Calculated properties

When the tetragonal CsF2 (001) surface (space group I4/mmm, #139) (14.2 Å slab) is calculated with HSE, the electron affinity is 6.96 eV.